Q: What does LAK on r²SCAN geometries give for an In atom (bonded to 5 O; 3.58 Å from the defect) at interstitial H (charge +1; as a hydroxyl; nearest metals In at 2.7 Å, Zn at 2.8 Å, In at 2.8 Å, In at 3.1 Å and In at 3.1 Å) in a-InGaZnO4 (cooling rate 270 K/ps) (remark: such values missed their lab check, which had only other elements; a learned potential made the glass; includes a lasting rearrangement of the glass; the sign means little, as η is near 1)?
A: The ¹¹⁵In NMR quadrupolar coupling parameter C_Q is 272 MHz.